fluorine-doped 2H-WS2 (P63/mmc) at a doping concentration of 2.3×10²¹ cm⁻³ (6.25% of S sites), bulk layered crystal, periodic array of neutral dopants, at the undoped r2SCAN+rVV10 lattice, site symmetry m, no spin-orbit coupling / LAK on r2SCAN+rVV10 geometries (remark: not checked against measurements; another form is close in energy, and other methods may prefer it) / doping-induced shift of the lowest sublevel of the split conduction band edge (majority spin): -0.177 eV / spectral weight of the lowest level arising from conduction-band-edge splitting in the majority-spin channel: 32 % / change in energy on doping of the second-lowest component of the split majority-spin conduction band edge: -0.024 eV / majority-spin spectral weight of the second-lowest split conduction-band-edge level: 13 % / majority-spin shift of the third-lowest conduction-band-edge sublevel upon doping: 0.122 eV / spectral weight of the third-lowest component of the split conduction band edge, spin majority: 18 %
heavily lead-doped GaN (P63mc, 2.78% of the gallium replaced, 1.2×10²¹ dopant atoms/cm³), periodic array of neutral dopants, at the undoped r2SCAN lattice, no spin-orbit coupling / TASK on r2SCAN geometries (remark: not checked against measurements; the conduction band edge is ill-defined) / doping-induced shift of the lowest sublevel of the split conduction band edge (majority spin): -1.112 eV / spectral weight of the lowest level arising from conduction-band-edge splitting in the majority-spin channel: 38 % / change in energy on doping of the second-lowest component of the split majority-spin conduction band edge: 0.405 eV / majority-spin spectral weight of the second-lowest split conduction-band-edge level: 61 %
cubic BN (F-43m) containing 2.7×10²¹ cm⁻³ substitutional C on B sites (3.12% site fraction), periodic array of neutral dopants, at the undoped r2SCAN lattice, site symmetry 3m, no spin-orbit coupling / TASK on r2SCAN geometries (remark: not checked against measurements; the conduction band edge is ill-defined) / doping-induced shift of the lowest sublevel of the split conduction band edge (majority spin): -2.193 eV / spectral weight of the lowest level arising from conduction-band-edge splitting in the majority-spin channel: 9 % / change in energy on doping of the second-lowest component of the split majority-spin conduction band edge: 0.034 eV / majority-spin spectral weight of the second-lowest split conduction-band-edge level: 66 % / majority-spin shift of the third-lowest conduction-band-edge sublevel upon doping: 0.429 eV / spectral weight of the third-lowest component of the split conduction band edge, spin majority: 23 %
orthorhombic Pmc2₁ MgZnO2 with Si at 2.6×10²¹ cm⁻³ on 12.5% of Zn sites, ordered alloy, periodic array of neutral dopants, at the undoped r2SCAN lattice, site symmetry m, no spin-orbit coupling / TASK on r2SCAN geometries (remark: not checked against measurements; the host is distorted throughout the cell; the conduction band edge is ill-defined) / dopant-induced shift of the lowest CBM sublevel: -1.731 eV / spectral weight of the lowest level formed by splitting of the conduction band edge E_c: 38 % / doping-induced energy shift of the second level from the bottom of the split CB edge manifold: 1.208 eV / spectral weight carried by the second-lowest level arising from the conduction-band-edge splitting: 49 %
Si3Ge (P-4m2) with N on 2.08% of the Ge sites (2.5×10²⁰ cm⁻³), ordered alloy, periodic array of neutral dopants, at the undoped r2SCAN lattice, site symmetry m, no spin-orbit coupling / DFT-r2SCAN (remark: not checked against measurements; another form is close in energy, and other methods may prefer it) / ΔE on doping of the lowest split CBM level (minority spin): -0.078 eV / spectral weight of the lowest component of the split conduction band minimum in the minority-spin channel: 66 % / change in energy with doping of the next-to-lowest level split from the bottom of the conduction band, for minority spin: 0.127 eV / share of the conduction-band-edge spectral weight in its second-lowest split component (minority spin): 28 %
InSb (F-43m) with O on 6.25% of the Sb sites (9.0×10²⁰ cm⁻³), periodic array of neutral dopants, at the undoped r2SCAN+rVV10 lattice, no spin-orbit coupling / DFT-r2SCAN (remark: not checked against measurements; its carriers are neither clearly free nor bound; the conduction band edge is ill-defined) / dopant-induced shift of the lowest CBM sublevel: -1.088 eV / spectral weight of the lowest level formed by splitting of the conduction band edge E_c: 54 % / doping-induced energy shift of the second level from the bottom of the split CB edge manifold: 1.126 eV / spectral weight carried by the second-lowest level arising from the conduction-band-edge splitting: 40 %
AlP (F-43m) with O on 1.56% of the P sites (3.8×10²⁰ cm⁻³), periodic array of neutral dopants, at the undoped r2SCAN lattice, site symmetry 3m, no spin-orbit coupling / DFT-r2SCAN (remark: not checked against measurements) / ΔE on doping of the lowest split CBM level (minority spin): -0.180 eV / spectral weight of the lowest component of the split conduction band minimum in the minority-spin channel: 20 % / change in energy with doping of the next-to-lowest level split from the bottom of the conduction band, for minority spin: 0.023 eV / share of the conduction-band-edge spectral weight in its second-lowest split component (minority spin): 66 % / shift on doping of the third-lowest level of the split conduction band edge (minority spin): 0.309 eV / w_3 of the split conduction band minimum (minority spin): 13 %
GaAlAs2 (P-4m2) with C on 12.5% of the Ga sites (1.4×10²¹ cm⁻³), ordered alloy, periodic array of neutral dopants, at the undoped r2SCAN lattice, no spin-orbit coupling / DFT-r2SCAN (remark: not checked against measurements; its carriers are neither clearly free nor bound; the conduction band edge is ill-defined) / dopant-induced shift of the lowest CBM sublevel: -0.977 eV / spectral weight of the lowest level formed by splitting of the conduction band edge E_c: 30 % / doping-induced energy shift of the second level from the bottom of the split CB edge manifold: -0.095 eV / spectral weight carried by the second-lowest level arising from the conduction-band-edge splitting: 46 % / ΔE on doping (3rd-lowest sublevel of the split CB edge): 0.693 eV / spectral weight of level 3 (third-lowest in energy) of the split conduction band edge: 13 %
c-Ge (Fd-3m) at a substitutional O doping level of 6.8×10²⁰ cm⁻³ (atomic fraction 1.56%), periodic array of neutral dopants, at the undoped r2SCAN lattice, site symmetry mm2, no spin-orbit coupling, conduction band edge taken at L / HSE06 on r2SCAN geometries (remark: not checked against measurements; another form is close in energy, and other methods may prefer it) / dopant-induced shift of the lowest CBM sublevel: -0.136 eV / spectral weight of the lowest level formed by splitting of the conduction band edge E_c: 25 % / doping-induced energy shift of the second level from the bottom of the split CB edge manifold: -0.001 eV / spectral weight carried by the second-lowest level arising from the conduction-band-edge splitting: 9 % / ΔE on doping (3rd-lowest sublevel of the split CB edge): 0.066 eV / spectral weight of level 3 (third-lowest in energy) of the split conduction band edge: 24 %
3C-SiC (F-43m) containing 3.0×10²¹ cm⁻³ of substitutional Tl_C (6.25% of the C sublattice), periodic array of neutral dopants, at the undoped r2SCAN lattice, no spin-orbit coupling / DFT-r2SCAN (remark: not checked against measurements; the conduction band edge is ill-defined) / ΔE on doping of the lowest split CBM level (minority spin): -0.821 eV / spectral weight of the lowest component of the split conduction band minimum in the minority-spin channel: 28 % / change in energy with doping of the next-to-lowest level split from the bottom of the conduction band, for minority spin: 0.431 eV / share of the conduction-band-edge spectral weight in its second-lowest split component (minority spin): 61 %
heavily fluorine-doped GaN (P63mc, 6.25% of the nitrogen replaced, 2.7×10²¹ dopant atoms/cm³), periodic array of neutral dopants, at the undoped r2SCAN lattice, site symmetry m, no spin-orbit coupling / LAK on r2SCAN geometries (remark: not checked against measurements; another form is close in energy, and other methods may prefer it; the conduction band edge is ill-defined) / dopant-induced shift of the lowest CBM sublevel: -2.222 eV / spectral weight of the lowest level formed by splitting of the conduction band edge E_c: 23 % / doping-induced energy shift of the second level from the bottom of the split CB edge manifold: 0.538 eV / spectral weight carried by the second-lowest level arising from the conduction-band-edge splitting: 67 %
ZnSe (F-43m) at a substitutional Ga doping level of 3.4×10²⁰ cm⁻³ (Zn-site dopant fraction x = 1.56%), periodic array of neutral dopants, at the undoped r2SCAN lattice, no spin-orbit coupling / LAK on r2SCAN geometries (remark: not checked against measurements; its carriers are neither clearly free nor bound; the conduction band edge is ill-defined) / doping-induced shift of the lowest sublevel of the split conduction band edge (majority spin): -0.164 eV / spectral weight of the lowest level arising from conduction-band-edge splitting in the majority-spin channel: 76 % / change in energy on doping of the second-lowest component of the split majority-spin conduction band edge: 0.347 eV / majority-spin spectral weight of the second-lowest split conduction-band-edge level: 24 %